Simulation summary

a free-standing (011) film of 8 cation layers cut from monoclinic (P21/c) Hf0.5Zr0.5O2, Hf and Zr in alternate planes, with 1 × (O replaced by 2 F) on each face per 38 Å² cell / r2SCAN+rVV10 (remark: not checked against measurements) / mean bond length of F bound to 1 cation (at the face with the lower vacuum level): 1.90 Å / mean Bader charge of F bound to 1 cation (at the face with the lower vacuum level): -0.69 e / mean bond length of fluorine with 2 cation neighbours on the face of lower vacuum level E_vac: 2.14 Å / mean Bader (AIM) charge per F atom bonded to 2 cations at the face whose vacuum level lies lower: -0.76 e / mean bond length of oxygen with 3 cation neighbours on the face of lower vacuum level E_vac: 2.10 Å / mean Bader (AIM) charge per O atom bonded to 3 cations at the face whose vacuum level lies lower: -1.31 e
unsupported 6-cation-layer (100) slab cleaved from ferroelectric o-ZrO2 (Pca21), polar axis along c, 2 HF adsorbed on each surface per 26 Å² cell / r2SCAN+rVV10 (remark: not checked against measurements) / ⟨d(F–cation)⟩ for surface F bound to 1 cation: 1.98 Å / average Bader charge of surface F bonded to 1 cation: -0.74 e / ⟨M–F⟩ bond length of 2-coordinated surface F atoms: 2.14 Å / average q_Bader of surface F bound to 2 cations: -0.78 e / ⟨M–O⟩ bond length of 3-coordinated surface O atoms: 2.14 Å / average q_Bader of surface O bound to 3 cations: -1.34 e
unsupported 8-cation-layer (011) slab cleaved from ferroelectric o-HfO2 (Pca21), polar axis [001], F-substituted surfaces, 3 O per 37 Å² on each face exchanged for 2 F apiece / r2SCAN+rVV10 (remark: not checked against measurements) / mean bond length of F bound to 1 cation (at the polarization's negative face): 1.89 Å / mean Bader charge of F bound to 1 cation (at the polarization's negative face): -0.66 e / average metal–fluorine bond distance for F bonded to 2 cations at the negatively poled surface: 2.16 Å / average net Bader charge of F with 2 cation neighbors at the P− surface: -0.76 e / average metal–fluorine bond distance for F bonded to 3 cations at the negatively poled surface: 2.20 Å / average net Bader charge of F with 3 cation neighbors at the P− surface: -0.76 e